When TaGeSi [I4mm] (-2% uniaxial strain along [110]) is calculated with GGA-PBE, the calculated band gap Eg is 0.00 eV. In the lab, unstrained TaGeSi (phase not stated) shows a band gap of 0 eV (metallic, no gap).